Simulation summary

With r2SCAN0, we obtain for Ba24Si7O36(PO4) (space group No. 119) a volume of 16.5 Å³/atom.

Calculations on HfPtZn (space group No. 62) with r2SCAN meta-GGA yield a bulk modulus of 153 GPa.

With r2SCAN meta-GGA, we obtain for Ni4Si (space group No. 87) a formation enthalpy of -0.29 eV atom⁻¹.

Calculations on Ruddlesden-Popper Sr2ZrO4 with an optimally tuned hybrid (PBE-based, with a spin-orbit correction) yield a calculated difference between the minimum direct gap and the fundamental gap with the optimally tuned hybrid functional of 0.20 eV.

With r2SCAN meta-GGA, we obtain for Zr15NbO32 (space group I222) a density of 6.06 g/cc, an energy above the lowest-energy combination of other phases of 36 meV per atom and an atomisation energy per atom of 7.45 eV atom⁻¹.

With r2SCAN meta-GGA, we obtain for a Th5C4(0001) slab (space group No. 166) a γ_surf of 0.72 J m-2.

Calculations on Cu2MgSiSeS3 (space group No. 31) with r2SCAN meta-GGA yield a magnetic moment per atom of 0.00 μB/atom.

Calculations on a Nb2Mn3Al(10-13) slab (space group No. 194) with r2SCAN meta-GGA yield a γ_surf of 2.32 J m-2.

With r2SCAN meta-GGA, we obtain for a Mg7Zn16GeS24(12-1) slab (space group No. 6) a γ_surf of 0.49 J m-2.

With r2SCAN meta-GGA, we obtain for the neutral selenium vacancy in Sc5BSe4 (space group No. 87) a vacancy-induced change in total magnetic moment of 0.00 μ_B.

With r2SCAN meta-GGA, we obtain for Y2GaAs (space group Cmcm) a modulus of elasticity in shear of 49 GPa and an elastic modulus (E) of 121 GPa.

With r2SCAN+rVV10, we obtain for a Sb3Te2Se2(001) slab (space group No. 12) a γ_surf of 0.28 J m-2.

With r2SCAN meta-GGA, we obtain for a Mo9NiSi6(001) slab (space group No. 121) (non-spin-polarized) a γ_surf of 2.37 J m-2.

With r2SCAN meta-GGA, we obtain for a Mn3As2(001) slab (space group No. 12) a γ_surf of 0.89 J m-2.

Calculations on orthorhombic strontium stannate (space group No. 62) with r2SCAN meta-GGA yield a hole effective mass in the heaviest direction of 2.34 m0, a separation ΔE between the top valence band and the next lower band at the hole band edge of 0.00 eV, a smallest energy separation to the next band among states near the valence band maximum of 0.00 eV and an energy separation between the VBM and the opposite-spin valence band edge of 0.00 eV.

Calculations on cavoite (CaV3O7) with r2SCAN+U (remark: the magnetic order is undecided) yield a magnetic moment per atom of 0.00 μB/atom.

Calculations on the (11-20) surface of NiAs-type MnSb (space group P63/mmc) with r2SCAN meta-GGA yield a vacuum work function of 4.53 eV.

With r2SCAN meta-GGA, we obtain for a Heusler ScNi2Al(110) slab (non-spin-polarized) a vacuum work function of 3.94 eV.

Calculations on Sc2Rh3In (space group No. 164) with r2SCAN, from the Fermi surface yield a ⟨ωp⟩ of 2.14 eV.

Calculations on Ca2Ga2O5 (space group No. 46) with G₀W₀@r2SCAN (with r2SCAN's spin-orbit coupling added) yield a calculated direct bandgap Eg,dir (G0W0 with SOC) of 4.84 eV and a calculated ΔEg (direct minus fundamental, SOC-corrected G0W0) of 0.00 eV.

Calculations on a Ru2SiB2(061) slab (space group No. 65) with r2SCAN meta-GGA yield a γ_surf of 0.47 J m-2.

With r2SCAN+rVV10, we obtain for a BaAu2Bi4(110) slab (space group No. 136) a γ_surf of 0.49 J m-2.

Calculations on BaY2S4 (space group No. 62) with r2SCAN+rVV10 yield an E_form of the lowest-energy stoichiometric antisite pair of 2.20 eV.

Calculations on Ba3MgTa2O9 (space group P-3m1) with r2SCAN+rVV10 yield a bulk modulus of 151 GPa.